First-principles data

Si(100)-2×1 saturated with one NH₂ and one H per dimer (NH₂ groups aligned on one side of the row), band of the scissor of NH2 bonded to Si (4 modes per cell) at the reacting site before the step N-H* + HfCl4 → N-HfCl3* + HCl, 1.2 nm² surface cell; PBEsol; harmonic wavenumber (intensity-weighted mean): 1501 cm-1
alpha-cristobalite SiO₂ (101) surface carrying 4.9 × 10¹⁴ NH₂/cm², gain peak (mostly the rock of CH3 bonded to C) in the infrared difference spectrum (after less before, reacting groups only, field normal to the surface, 20 cm-1 line width) of the step N-H* + Hf(NEtMe)4 → N-Hf(NEtMe)3* + HNEtMe, 1.6 nm² surface cell; r2SCAN+rVV10 (remark: such values missed their lab check in r2SCAN+rVV10; one of several forms of this termination; the product may have lower forms); harmonic wavenumber: 1225 cm-1